1. bare anatase TiO2(101) slab, ordered monolayer of the phosphonic acid C18H39O3P (R-PO(OH)2 → RPO3H* + H*, R = octadecyl, H* on a surface anion), packing density 2.58 molecules/nm², 1 per supercell: optB88-vdW on rev-vdW-DF2 geometries (remark: not checked against measurements) monolayer formation energy per molecule from the uncoated substrate and the vapor (negative values favorable) -4.43 eV
2. ferroelectric lithium metaniobate, As atom occupying a Nb lattice site: r2SCAN with HSE06 band edges minimum stable charge state -2 e